First-principles data

Crystal, Space group, Case, Functional, Remark, Result, expt.
C8Hf2Nb3Ta3, C2/m, "Ti substituting for Hf, 1-in-4 replacement", HSE06, -, density of states within about 0.4 eV of the Fermi level 0.260 states/eV per atom, -
H4K2Mg(001) surface, I4/mmm, 13.4-Å-thick slab, LAK, doubtful: it includes the strain energy of another functional's geometry, surface energy 0.18 J/m2, -
Ag3La4Sn(100) surface, I4/mmm, 10.8-Å-thick slab, r2SCAN, -, mean distance to the nearest neighbour 3.165 Å; distance between the film's outermost nuclei 8.331 Å; shortest distance between two atoms 3.122 Å, -
As4BeCdSn2, C2, -, PET-OMAD-S (machine-learned potential), -, volume 24.8 Å³/atom, -
LaO12Sb5, R-3m, "Pb substituting for Sb (6-fold site), 1-in-10 replacement", v2-sregTM, -, net spin moment of the cell 0.999 μB; largest spin moment on one atom 0.081 μB, -
Ba3Mo2O9, R-3c, -, r2SCAN, doubtful, mean electron effective mass 3.39 m_e, -
RbAu3Si, R3m, -, PBEsol, without LO-TO splitting, highest zone-center phonon frequency 291 cm-1, -
Cu6PdRh, P4/mmm, "neutral Rh-on-Pd antisite, 32-atom simulation cell, with respect to the elemental phases", r2SCAN, -, formation energy 0.58 eV, -
CoAg, P-3m1, "Cd substituting for Ag (site 3 of 3), 4.17% Cd", PBEsol, -, lattice constant a 2.683 Å; lattice constant c 26.34 Å; mean distance from the doped site to its 12 nearest neighbours 2.774 Å; change in volume per atom 0.339 %, -
TiPd4, I4/m, -, EAM (force field), -, volume 15.5 Å³/atom, -
BaCa3H4Mg4P4, I4mm, -, r2SCAN, -, mean electron effective mass 0.40 m_e, -
α-O3W, P4/ncc, "Co substituting for W, 1-in-8 replacement", r2SCAN, -, substitution energy 9.15 eV, -
B2C2Sr(100) surface, P4/mbm, 8.1-Å-thick slab, r2SCAN+D3(BJ)-ATM+SOC, -, ionization energy 4.19 eV, -
Y4Rh3Pd, P4/mmm, "neutral Pd vacancy, 32-atom cell", r2SCAN, -, mean outward shift of the defect site's first shell of neighbours -0.025 Å; largest shift of a host atom 0.026 Å, -
tetragonal OSn, -, "freestanding sheet, 2 monolayers", r2SCAN+D3(BJ), -, ionization energy 4.69 eV, "OSn (P4/nmm): ionisation energy = 4.65 eV (film, p-type, measured in air, photoelectron spectroscopy in air)"
rhombohedral O4SrU(11-20) surface, -, 5.8-Å-thick slab, HISS, -, calculated smallest direct gap 4.107 eV, -